Computed values

hydroxylated α-quartz SiO2(0001) with 9.7 geminal silanols per nm², etch step (*O)SiF3 + HF(g) + HF(g) → *OH + HF(g) + SiF4(g) (HF breaking the last Si-O back bond, with a second HF as the proton's relay; once the site has reacted with 1 HF), 1.44 nm² cell
functional: r2SCAN+rVV10
remark: this method missed its lab check on barriers; a higher saddle may lie on the way; other bonds change too; the saddle covers only a later part of the step
barrier height measured from the adsorbed state: 0.81 eV
ΔETS (relative to the separated reactants): -0.36 eV
overall activation energy with desorption included, taken as the largest climb from any state to a later one: 0.96 eV